r2SCAN-D4//ωB97X-D3(BJ) run on the gas-phase dissociative ionization e⁻ + Sc(OMe)2 → Sc(OMe) + OCH3⁺ (rearranged) + 2 e⁻ (remark: not checked against measurements) finished: thermodynamic threshold (T = 0 K) = 12.07 eV
r2SCAN on r2SCAN+rVV10 geometries run on S_O at the 180° domain wall on (010) in polar orthorhombic Hf0.5Zr0.5O2 (space group Pca2_1), with the tetragonal pattern reversed and the polar layers in register, which is locally Pbca, cations ordered in planes that alternate along c, charge 0, defect at (0.25, 0.75, 0.25) of the non-polar parent's cell, 3-fold O site, one defect per 53 Å² of wall (remark: not checked against measurements) finished: E_b to the domain wall (positive if attractive) = 0.061 eV, absolute difference in defect energy between the two domains = 0.000 eV
r²SCAN run on 3C-carborundum (F-43m, #216), Na in an interstitial position, in the q = +1 charge state finished: isotropic on-site force constant of Na = 26.9 eV/Å²
r2SCAN with HSE06 band edges run on zirconium(IV) oxide (P42/nmc, #137), substitutional Cl on the O site, dopant-favourable growth limit, (Δμ_Cl, Δμ_O) = (-2.7, -5.34) eV with respect to the elements (remark: not checked against measurements) finished: E_form at the VBM (q = +1) = -1.61 eV, E_form at the VBM (q = -1) = 8.67 eV, formation energy with the Fermi level at midgap = 1.24 eV
HSE06 on r2SCAN geometries run on amorphous In-Ga-Zn oxide (In:Ga:Zn = 4:1:1), In atom (bonded to 5 O; 3.91 Å from the defect) at an O vacancy holding one H (charge +1; as H on metal; the missing O was bonded to 3 In and 1 Ga; nearest metals In at 2.2 Å, In at 2.2 Å, In at 2.3 Å, Ga at 2.4 Å and In at 3.1 Å) (remark: such values missed their lab check, which had only other elements; a learned potential made the glass) finished: ¹¹⁵In NMR quadrupolar coupling parameter C_Q = -88 MHz
PBEsol + Landauer transport run on sigma-3 asymmetric tilt grain boundary (55-4)/(-1-18) with tilt axis [1-10] in fcc Cu (remark: the same calculation in r2SCAN missed its lab check) finished: Sharvin-corrected specific resistance = 0.118 fΩ m², mean probability of electron backscattering into the (55-4) grain for incidence from that grain = 11.3 %, mean probability of electron backscattering into the (-1-18) grain for incidence from that grain = 12.1 %, area-normalised Landauer conductance, G/A = 0.9888 ×10¹⁵ S/m²
r2SCAN with HSE06 band edges run on rhombohedral YOF (R-3m), interstitial B, in the growth that favours it most, with chemical potentials relative to the elements of -0.1 eV for B (remark: a lower state may be missing; an unsure finite-size correction; not checked against measurements) finished: E_form at the VBM (q = +3) = -7.86 eV, formation energy with the Fermi level at midgap = 2.10 eV
r²SCAN run on amorphous indium gallium zinc oxide with an atomic ratio of In:Ga:Zn = 2:2:1, O atom (bonded to 2 In and 1 Zn; 3.65 Å from the defect) at interstitial H (charge -1; as a hydroxyl; nearest metals Zn at 2.5 Å, In at 2.7 Å, In at 2.8 Å, Ga at 2.9 Å and Zn at 2.9 Å) (remark: such values missed their lab check; a learned potential made the glass; it may ionize in a larger cell; metals trap two of the electrons, and in HSE06 such forms are almost never as stable as charge +1; includes a lasting rearrangement of the glass) finished: ¹⁷O quadrupole coupling constant (C_Q) = 4.66 MHz, quadrupole asymmetry parameter η = 0.12